Formula; Symmetry; System; Functional; Formation energy [eV]
As₃PSn₂Zn₂; C2; point defect V(As) (q = 0), Wyckoff 4c, x = 0.25, y = 0.74, z = 0.78, arsenic-rich; r2SCAN+rVV10; 2.0
Ag₂Ga₂S₃Se; C2; point defect V(Ag) (q = 0), in the silver-rich limit; r²SCAN; 0.9
zinc-blende CdS; F-43m; neutral S vacancy, S-rich; r²SCAN; 3.0
F₂S₃SnSr₂; Pnma; point defect V(Sn) (q = 0), in the tin-rich limit; r²SCAN; 2.8